Task: estimate the r2SCAN meta-GGA result for the Znᵢ defect in BN (boron nitride) in F-43m, #216.
Answer: nearest-neighbor Zn-N distance (charge state +2) 1.74 angstrom

Q: What does HSE06 hybrid DFT give for the Zn_Ta defect in Ta₃N₅ (tantalum(V) nitride) in Cmcm, #63 (on the 8f site with 6 N neighbours at a mean 2.09 Å) (remark: this charge state isn't settled)?
A: The nearest-neighbor Zn-N distance (charge state +1) is 1.96 angstrom, the Zn off-site displacement, q = +1 is 0.28 angstrom, the nearest-neighbor Zn-N distance (charge state 0) is 1.96 angstrom, the Zn off-site displacement, q = 0 is 0.25 angstrom, the nearest-neighbor Zn-N distance (charge state -3) is 1.96 angstrom and the Zn off-site displacement, q = -3 is 0.12 angstrom.

Q: What does DD-RSH-CAM give for the Zn_Ga defect in Al₇GaN₈ in Cm, #8 (an ordered alloy)?
A: The nearest-neighbor Zn-N distance (charge state +1) is 1.91 angstrom, the Zn off-site displacement, q = +1 is 0.14 angstrom, the nearest-neighbor Zn-N distance (charge state 0) is 1.96 angstrom, the Zn off-site displacement, q = 0 is 0.18 angstrom, the nearest-neighbor Zn-N distance (charge state -1) is 2.02 angstrom and the Zn off-site displacement, q = -1 is 0.01 angstrom.

Task: estimate the r2SCAN meta-GGA result for Zn on B's site in Al7BN8 in Cm (an ordered alloy).
Answer: nearest-neighbor Zn-N distance (charge state 0) 2.00 angstrom, Zn off-site displacement, q = 0 0.14 angstrom, nearest-neighbor Zn-N distance (charge state -1) 2.02 angstrom and Zn off-site displacement, q = -1 0.05 angstrom

Q: What does HSE06 hybrid DFT give for Zn on Al's site in YAl3N4 in Cm (an ordered alloy, on the 2a site with 4 N neighbours at a mean 1.96 Å) (remark: this charge state isn't settled)?
A: The nearest-neighbor Zn-N distance (charge state +3) is 1.91 angstrom, the Zn off-site displacement, q = +3 is 0.73 angstrom, the nearest-neighbor Zn-N distance (charge state 0) is 2.04 angstrom, the Zn off-site displacement, q = 0 is 0.14 angstrom, the nearest-neighbor Zn-N distance (charge state -1) is 2.07 angstrom and the Zn off-site displacement, q = -1 is 0.04 angstrom.

Task: estimate the DD-RSH-CAM result for interstitial Zn in Si2CN4 in Aea2 (remark: this charge state isn't settled).
Answer: nearest-neighbor Zn-N distance (charge state +2) 2.07 angstrom, nearest-neighbor Zn-C distance (charge state 0) 2.66 angstrom, nearest-neighbor Zn-C distance (charge state -2) 1.95 angstrom, nearest-neighbor Zn-N distance (charge state -3) 1.96 angstrom and nearest-neighbor Zn-C distance (charge state -4) 1.97 angstrom